DFT results

β-Si3N4(10-10) with 4.5 NH2 and 4.5 NH per nm², etch step (*N)3Si(NH2) + HF(g) + H2O(g) → (*N)3SiF + H2O(g) + NH3(g) (HF replacing NH2, with H2O as the proton's relay), 1.32 nm² cell by r²SCAN+rVV10 (remark: not checked against measurements; a better way to the gas may need less) → product desorption energy (total for both gas molecules) 1.08 eV
single Hf adatom on the Cu(110) surface by PBEsol (remark: the same calculation in r2SCAN+rVV10 missed its lab check on barriers; the adatom is metastable, as it's lower once it enters or rearranges the surface; the adatom is partly embedded, or the surface buckles under it) → E<sub>d</sub> (hopping, easiest direction) 0.190 eV, surface migration energy by the hopping mechanism, second easiest direction 2.174 eV, activation energy for adatom exchange with a surface atom 0.036 eV
BN (boron nitride) (F-43m, No. 216), manganese-on-boron substitution, M<sub>tot</sub> = 3 μ_B at q = +1, M<sub>tot</sub> = 4 μ_B at q = 0, metastable state at q = +1 by HSE06 (remark: such barriers missed their lab check, and real ones can be far lower) → Marcus-theory energy barrier to hole capture, initial charge 0 0.44 eV
bare molybdenum (110) substrate, band of the symmetric Mo-C stretch of CH2 bonded to two Mo and O (mixed with the skeletal bend at O bonded to C and two Mo; skeletal bend at Mo bonded to C and 10 Mo; one mode per cell) at the reacting site after the step OMe* → H2C=O* + H* (earlier: OMe is adsorbed alone), 1.1 nm² per periodic cell by PBEsol (remark: the product may have lower forms) → average length of the stretching bonds 2.270 Å
CH3NCH2 adsorbed on Co/Si-terminated CoSi2(110) by rev-vdW-DF2 → shortest C-Si distance (adsorbate C, surface Si) 1.93 Å, shortest N-Si distance (adsorbate N, surface Si) 1.74 Å, largest C-H bond length inside the adsorbate 1.11 Å, largest C-N bond length inside the adsorbate 1.46 Å
InGaZnO<sub>4</sub> (amorphous), one Ne atom, at one cell's bottleneck, in a ring of 2 Ga, 2 In, 1 Zn and 5 O atoms, centred 1.46 Å from the nearest atom of the undisturbed glass, closest contact Ne to O 2.22 Å by r²SCAN+rVV10 (remark: a learned potential made the glass; bonds of the glass change; the top is approximate, as no saddle converged) → distance covered in the barrier-crossing hop 5.3 Å, largest shift in position of a glass atom from before to after the hop 0.4 Å, activation energy for that single hop out of the shallower well (coarser computational settings) 1.24 eV, single-hop migration barrier from the deeper site (coarser settings) 2.16 eV
reaction Ir(EtCp)(chd)* → Ir(cyclo[C(CHCH3)CHCHCHCH])(chd)* + H* on Ir(111) precovered with 3.7 NH per nm², 1.61 nm² cell, chd: 1,3-cyclohexadiene by optB88-vdW//rev-vdW-DF2 (remark: the same calculation in rev-vdW-DF2 missed its lab check on clean surfaces' barriers; the layer has a lower arrangement that the search missed; the search may have missed a lower arrangement of the layer; any barrier to entering the layer is left out) → transition-state energy relative to the gas-phase reactant 0.19 eV
ordered ZnSe<sub>0.25</sub>S<sub>0.75</sub> (P-43m, No. 215), erbium-on-zinc substitution, ordered alloy by r2SCAN → nearest-neighbour Er–S distance, charge state -1 2.56 Å, off-centre displacement of the Er atom at charge -1 0.24 Å
CH3 adsorbed on Ni-terminated δ-Ni2Si(100) (axes b < a < c) precovered with 22.9 Ni per nm², 1.05 nm² cell by rev-vdW-DF2 (remark: this method missed its lab check on clean surfaces) → energy of adsorption (negative = exothermic) -2.40 eV, change in E<sub>ads</sub> with respect to the pristine surface (positive = less strongly bound) -0.22 eV
Ti(OiPr)4 adsorbed on bare Pd(111), adsorbed without dissociation, 0.61/nm² by vdW-DF2 (remark: the same calculation in r2SCAN+rVV10 missed its lab check) → adsorption energy, defined as E(adsorbate/surface) − E(surface) − E(free adsorbate) -1.40 eV
HfSiO<sub>4</sub> (hafnium silicate) (I4<sub>1</sub>/amd, No. 141), zinc-on-hafnium substitution, charge -1, spin 1/2, about Cs symmetry, nucleus: Hf with 8 O at 2.08 to 2.30 Å, 2.16 Å from the atom with the most spin by PBEsol on HSE06 geometries (remark: this charge is never the stable one) → site spin magnetisation (Voronoi-cell integration) -0.007 electrons
amorphous 1:1:2 indium-gallium-zinc oxide, O atom (bonded to 2 In and 2 Zn at 1.90 to 2.29 Å), pristine, quenched model 8 by r2SCAN (remark: such values missed their lab check; a learned potential made the glass) → ¹⁷O quadrupole coupling C_Q (eQV_zz/h) 2.08 MHz, η<sub>Q</sub> 0.48